Calculated properties

Q: What does rev-vdW-DF2 give for a substitutional iodine impurity on a host site 2.3 Å below the stepped (10-15) face of ruthenium (remark: this method missed its lab check on pure metals; metastable, as a structure with a displaced host atom lies over 1 eV lower)?
A: The incorporation energy of I in place of Ru (I supplied by gaseous HI minus ½ H2, displaced atom going to crystalline Ru) is 3.28 eV and the segregation energy relative to the equivalent site 3.9 Å below the surface (negative if this site is favored) is -0.21 eV.

Q: What does RPBE on rescaled rev-vdW-DF2 geometries give for a single N-for-Ni substitution 0.2 Å under the mixed Al–Ni termination of NiAl(110) (N displaced from the lattice site after relaxation) (remark: the same calculation in rev-vdW-DF2 missed its lab check on pure metals)?
A: The energy to replace one nickel atom with nitrogen, referred to gaseous NH3 less 3/2 H2 and to ferromagnetic solid nickel is 1.82 eV and the segregation energy relative to the equivalent site 4.2 Å below the surface (negative if this site is favored) is -0.84 eV.

Task: estimate the BEEF-vdW on rescaled rev-vdW-DF2 geometries result for silver replacing one aluminum atom in the outermost layer of the (110) surface of IrAl terminated by aluminum and iridium (remark: the same calculation in rev-vdW-DF2 missed its lab check on pure metals).
Answer: substitutional energy of Ag at the Al site (μ_Ag and μ_Al from the pure solids) 2.08 eV and segregation energy relative to the equivalent site 4.4 Å below the surface (negative if this site is favored) -1.32 eV

Task: estimate the r²SCAN+rVV10 on rescaled rev-vdW-DF2 geometries result for substitutional As at the Al site 4.1 Å below the Al/Co-terminated CoAl(110) surface (remark: the same calculation in rev-vdW-DF2 missed its lab check on pure metals; the slab may have a lower magnetic state).
Answer: reaction energy of As-for-Al substitution by AsH3 gas, with 3/2 H2(g) and solid Al as by-products 0.92 eV

Task: estimate the r²SCAN+rVV10 on rescaled rev-vdW-DF2 geometries result for Hf in place of one Mo atom 1.2 Å below the Si-terminated hexagonal MoSi2(10-11) surface (remark: the same calculation in rev-vdW-DF2 missed its lab check on pure metals).
Answer: substitutional energy of Hf at the Mo site (μ_Hf and μ_Mo from the pure solids) -0.19 eV and segregation energy relative to the equivalent site 4.6 Å below the surface (negative if this site is favored) -0.47 eV

Q: What does r²SCAN+rVV10 on rescaled rev-vdW-DF2 geometries give for Zn in place of one Ta atom 3.3 Å below the Si-terminated TaSi2(10-12) surface (remark: the same calculation in rev-vdW-DF2 missed its lab check on pure metals)?
A: The substitutional energy of Zn at the Ta site (μ_Zn and μ_Ta from the pure solids) is 3.39 eV and the segregation energy relative to the equivalent site 4.2 Å below the surface (negative if this site is favored) is -0.57 eV.

Q: What does BEEF-vdW on rescaled rev-vdW-DF2 geometries give for the Si-terminated PtSi(011) surface with one Si atom at 5.1 Å depth replaced by S (axis convention b < a < c) (remark: the same calculation in rev-vdW-DF2 missed its lab check on pure metals)?
A: The E_sub (S from H2S(g) − H2(g), Si to Si(s)) is 1.85 eV.

Task: estimate the rev-vdW-DF2 result for substitutional Cl on one Al site 4.7 Å below the Al-terminated θ-CuAl2(001) surface (remark: this method missed its lab check on pure metals).
Answer: incorporation energy of Cl in place of Al (Cl supplied by gaseous HCl minus ½ H2, displaced atom going to crystalline Al) 1.60 eV

Task: estimate the r²SCAN result for substitutional iridium on an tantalum site in a-Ta4N5 (mean of the per-site values) (remark: not checked against measurements; a learned potential made the glass).
Answer: substitution energy with bulk Ir and bulk Ta as reference states 2.30 eV

Task: estimate the RPBE on rescaled rev-vdW-DF2 geometries result for Br in place of one Si atom in the top plane of the Si-terminated C54-TiSi2(111) surface (axes a < b < c, Br relaxes off the site) (remark: the same calculation in rev-vdW-DF2 missed its lab check on pure metals; the clean surface is partly reconstructed).
Answer: incorporation energy of Br in place of Si (Br supplied by gaseous HBr minus ½ H2, displaced atom going to crystalline Si) -0.86 eV and segregation energy relative to the equivalent site 4.4 Å below the surface (negative if this site is favored) -3.69 eV

Q: What does RPBE on rescaled rev-vdW-DF2 geometries give for C substituting for one Si atom in the top layer of the Ni/Si-terminated NiSi(111) surface (C relaxes to an off-site position, axes chosen so that b < a < c) (remark: the same calculation in rev-vdW-DF2 missed its lab check on pure metals)?
A: The formation energy of substitutional C at the Si site with respect to CH4(g) − 2 H2(g) and Si(s) is 3.54 eV and the segregation energy relative to the equivalent site 4.9 Å below the surface (negative if this site is favored) is -1.09 eV.

Task: estimate the rev-vdW-DF2 result for a single Zn-for-Rh substitution 0.2 Å under the mixed Al–Rh termination of RhAl(110) (remark: this method missed its lab check on pure metals).
Answer: substitutional energy of Zn at the Rh site (μ_Zn and μ_Rh from the pure solids) 1.02 eV and segregation energy relative to the equivalent site 4.3 Å below the surface (negative if this site is favored) -1.55 eV

Task: estimate the BEEF-vdW on rescaled rev-vdW-DF2 geometries result for a substitutional Ag atom in the top layer of Nb(110) (remark: the same calculation in rev-vdW-DF2 missed its lab check on pure metals).
Answer: substitutional energy of Ag at the Nb site (μ_Ag and μ_Nb from the pure solids) -0.07 eV and segregation energy relative to the equivalent site 4.6 Å below the surface (negative if this site is favored) -0.75 eV

Task: estimate the r²SCAN+rVV10 on rescaled rev-vdW-DF2 geometries result for substitutional Mo at the Ir site 0.8 Å below the Si-terminated IrSi(011) surface (axis convention b < a < c) (remark: the same calculation in rev-vdW-DF2 missed its lab check on pure metals).
Answer: substitutional energy of Mo at the Ir site (μ_Mo and μ_Ir from the pure solids) 1.67 eV and segregation energy relative to the equivalent site 3.5 Å below the surface (negative if this site is favored) 0.21 eV

Q: What does r²SCAN+rVV10 on rescaled rev-vdW-DF2 geometries give for substitutional Sn at the Co site 3.0 Å below the Co/Si-terminated CoSi(100) surface (remark: the same calculation in rev-vdW-DF2 missed its lab check on pure metals; the slab may have a lower magnetic state; the clean slab may be magnetic; metastable, as a structure with a displaced host atom lies over 1 eV lower)?
A: The substitution energy (Sn taken from solid α-Sn, Co returned to ferromagnetic solid Co) is 4.13 eV.

Task: estimate the r²SCAN result for substitutional iridium on an tantalum site in a-Ta4N (mean of the per-site values) (remark: not checked against measurements; a learned potential made the glass).
Answer: substitution energy with bulk Ir and bulk Ta as reference states -0.15 eV

Task: estimate the RPBE on rescaled rev-vdW-DF2 geometries result for the Si-terminated NbSi2(10-12) surface with one Si atom at 1.9 Å depth replaced by Ni (remark: the same calculation in rev-vdW-DF2 missed its lab check on pure metals).
Answer: energy change on replacing one Si with Ni (solid Si and ferromagnetic solid Ni reservoirs) 0.98 eV and segregation energy relative to the equivalent site 4.1 Å below the surface (negative if this site is favored) -0.26 eV

Task: estimate the r²SCAN result for substitutional silicon on an tantalum site in a-Ta75Si25 (mean of the per-site values) (remark: not checked against measurements; a learned potential made the glass).
Answer: substitution energy with bulk Si and bulk Ta as reference states -0.01 eV

Q: What does BEEF-vdW on rescaled rev-vdW-DF2 geometries give for a single Zn-for-Sc substitution 4.9 Å under the mixed Al–Sc termination of Al3Sc(111) (remark: the same calculation in rev-vdW-DF2 missed its lab check on pure metals)?
A: The substitutional energy of Zn at the Sc site (μ_Zn and μ_Sc from the pure solids) is 2.73 eV.

Task: estimate the r²SCAN+rVV10 on rescaled rev-vdW-DF2 geometries result for the (112) slab of tetragonal WSi2 with one Pt atom substituted at the W site 5.1 Å below its Si-terminated surface (remark: the same calculation in rev-vdW-DF2 missed its lab check on pure metals).
Answer: substitutional energy of Pt at the W site (μ_Pt and μ_W from the pure solids) 1.16 eV

Q: What does BEEF-vdW on rescaled rev-vdW-DF2 geometries give for the Cu(100) slab with a single I-for-Cu substitution at 3.6 Å depth (remark: the same calculation in rev-vdW-DF2 missed its lab check on pure metals)?
A: The incorporation energy of I in place of Cu (I supplied by gaseous HI minus ½ H2, displaced atom going to crystalline Cu) is 2.36 eV and the segregation energy relative to the equivalent site 5.4 Å below the surface (negative if this site is favored) is 0.08 eV.

Task: estimate the BEEF-vdW on rescaled rev-vdW-DF2 geometries result for Cl in place of one Rh atom in the top plane of the stepped Rh(211) surface (Cl relaxes off the site) (remark: the same calculation in rev-vdW-DF2 missed its lab check on pure metals).
Answer: incorporation energy of Cl in place of Rh (Cl supplied by gaseous HCl minus ½ H2, displaced atom going to crystalline Rh) -1.01 eV and segregation energy relative to the equivalent site 4.5 Å below the surface (negative if this site is favored) -4.55 eV

Task: estimate the BEEF-vdW on rescaled rev-vdW-DF2 geometries result for Si in place of one Mo atom 0.7 Å below the stepped Mo(321) surface (remark: the same calculation in rev-vdW-DF2 missed its lab check on pure metals).
Answer: substitutional energy of Si at the Mo site (μ_Si and μ_Mo from the pure solids) -1.45 eV and segregation energy relative to the equivalent site 4.0 Å below the surface (negative if this site is favored) -1.08 eV

Q: What does r²SCAN+rVV10 on rescaled rev-vdW-DF2 geometries give for F in place of one Ir atom 1.8 Å below the Ir(100) surface (remark: the same calculation in rev-vdW-DF2 missed its lab check on pure metals; the real surface reconstructs, unlike this one)?
A: The incorporation energy of F in place of Ir (F supplied by gaseous HF minus ½ H2, displaced atom going to crystalline Ir) is 4.41 eV and the segregation energy relative to the equivalent site 3.8 Å below the surface (negative if this site is favored) is 0.02 eV.